PBEsol predicts that NbW3 (Cmmm, orthorhombic) (+3% biaxial strain in the (001) plane, other dimensions held) has a mean distance to the closest neighbouring atom of 2.762 angstrom, a distance from niobium to the closest atom in its first coordination shell of 2.829 angstrom and a d_max from Nb to its first coordination shell of 2.831 angstrom.
PBEsol gives γ-AlTi (P4/mmm, tetragonal) an average volume per atom of 15.8 Å^3/atom.